compound	space group	theory	result
K2FeO3	Cmcm	PET-OMat, harmonic (on a structure that the potential relaxed and DFT didn't)	lowest Γ-point optical phonon frequency from a machine-learned potential (negative if imaginary) -157 1/cm; ML-potential frequency of the top Gamma-point phonon excluding the LO shift 605 1/cm; phonon ω_min over cell-doubling q (ML potential, < 0 if imaginary) -164 1/cm; imaginary soft-mode frequency from an ML potential (most negative value, 0 if none) -164 1/cm; MLIP maximum phonon frequency 605 1/cm
tetragonal sodium chromate	I4̄	DFT (r2SCAN)	theoretical E_g (direct) 3.04 eV
EuCu3Fe4O12	Im-3	DFT (r2SCAN)	net magnetization 0.37 μB per atom
rhombohedral ScZn₃P₃	R3m	hybrid DFT (HSE06)	theoretical E_g (direct) 1.32 eV